Formula	Space group	System	Functional	Result	experimental value
SrV4O9	P4/n, no. 85	-	r²SCAN+U	mass per unit volume 3.89 g cm⁻³; E_compound − E_competing phases 17 meV per atom	-
AuCu3-type YSn3	Pm-3m	(221) surface	DFT (r2SCAN)	surface energy σ 0.50 J/m^2	-
Y2HfCu4Ge4	Immm, no. 71	-	DFT (r2SCAN)	elastic shear modulus 76 GPa; Young's modulus 189 GPa	-
Sr3Ga2O6	C2/m, no. 12	-	DFT (r2SCAN)	calculated direct band gap 3.88 eV	-
B4C	Cm	-	DFT (r2SCAN)	mass per unit volume 2.54 g cm⁻³; E_compound − E_competing phases -41 meV per atom; cohesive energy 6.58 eV per atom	B4C (B4C type, R-3m): density 2512 kg/m³, or 2.512 g/cm³; B4C (rhombohedral, R-3m): cohesive energy 6.36 eV per atom (atomization energy from thermochemical data at 298 K)
LiRhIn2	Fm-3m, no. 225	-	DFT (r2SCAN)	formation energy -0.50 eV per atom	-
Y7TaSi8O28	P1	-	hybrid DFT (HSE06)	calculated band-gap energy 1.90 eV	-
Ti11OsB24 (12-32)	R-3m, no. 166	-	DFT (r2SCAN)	surface energy σ 3.01 J/m^2	-
Ca4ZnO5	R-3m, no. 166	-	DFT (r2SCAN)	ε_∞ (r2SCAN) 3.77	-
C14 YRu2	-	-	DFT (PBEsol)	mass per unit volume 9.36 g cm⁻³; E_compound − E_competing phases -110 meV per atom; electronic density of states at the Fermi level N(E_F) 1.09 per eV per atom	-
MgSn3	Pm-3m	-	r²SCAN+rVV10	magnetic moment 0.00 μB/atom	-
stannite copper cadmium germanium selenide	I-42m, no. 121	-	r²SCAN+rVV10	mass per unit volume 5.73 g cm⁻³; E_compound − E_competing phases 2 meV per atom; cohesive energy 3.46 eV per atom	density 5.45 g/cm³ (α, stannite type)
Sr3Sc2O6	I4/mmm, no. 139	-	r²SCAN+rVV10	formation energy -3.43 eV per atom	-
In2ZrSe3 (100)	P21/m, no. 11	-	r²SCAN+rVV10	surface energy σ 0.25 J/m^2	-
Ti9In3O2	P-3m1, no. 164	spin-restricted	DFT (r2SCAN)	formation energy -0.95 eV per atom	-
Ba2AuScO4 (110)	P4/mmm, no. 123	-	DFT (r2SCAN)	surface energy σ 0.85 J/m^2	-
cesium tetraperoxotungstate(VI)	P21/c, no. 14	-	G0W0 with spin-orbit coupling	calculated band-gap energy 5.47 eV	-
PdIrO4	P2/m	-	DFT (r2SCAN)	maximum magnetic moment on an individual atom 0.42 μ_B; μ_0M_s 0.00 T; abs(P(E_F)) 0.00 %; ferromagnetic stabilization energy relative to the lowest competing magnetic order -31 meV per magnetic atom	-
TiW3B4	Pmm2, no. 25	-	DFT (r2SCAN)	mass per unit volume 12.97 g cm⁻³; E_compound − E_competing phases 11 meV per atom; cohesive energy 7.26 eV per atom; electronic density of states at the Fermi level N(E_F) 0.34 per eV per atom	-
Sn2Te3	R-3m, no. 166	-	DFT (r2SCAN)	bulk modulus B 24 GPa	-
Cd2Ge2As3P	C2, no. 5	-	DD-RSH-CAM with spin-orbit coupling	calculated bandgap difference (lowest direct − fundamental, DD-RSH-CAM) 0.00 eV	-
Ca4IrO6	R-3c	(11-20) surface	DFT (r2SCAN)	energy of hydrogen adsorption with the regularized-restored SCAN (r²SCAN) functional -0.863 eV; r2SCAN-calculated adsorption energy E_ads for CO -2.32 eV; ΔE(H*) − ΔE(CO*) computed with r2SCAN 1.46 eV	-
Pd2AgBi	Fm-3m	-	r²SCAN+rVV10	elastic shear modulus 26 GPa; Young's modulus 73 GPa	-
Ca3Ga2P4	C2/c	neutral Ga vacancy, Ga-rich	DFT (r2SCAN)	ΔE_f 3.08 eV	-